First-principles data

With LAK with a full core hole on r2SCAN geometries, we obtain for an O atom (neighbours Ga at 1.86 Å (which has 4 O), Zn at 1.93 Å (4 O), In at 2.11 Å (5 O)) in amorphous InGaZnO4 (defect-free, quenched sample 8, 1 eV broadening, energy scale calibrated to ZnO's measured peak) (remark: such values missed their lab check; a learned potential made the glass) an onset of the O K-edge absorption (where the cross-section reaches 0.25 Mb) of 531.45 eV, a centroid of the O K-edge absorption (over 528 to 548 eV) of 538.90 eV, a peak energy of the O K-edge absorption (1st of 3 peaks) of 532.8 eV, a peak energy of the O K-edge absorption (2nd of 3 peaks) of 536.0 eV and a peak energy of the O K-edge absorption (3rd of 3 peaks) of 545.7 eV.